Simulation summary

Task: estimate the r2SCAN meta-GGA result for interstitial F at the Σ9 (221)[1-10] symmetric tilt grain boundary in fluorite CoSi2 (one solute atom per 1.27 nm²) (remark: not checked against measurements).
Answer: segregation energy from an interstitial site in bulk CoSi2 (negative if bound) (most stable site) -1.56 eV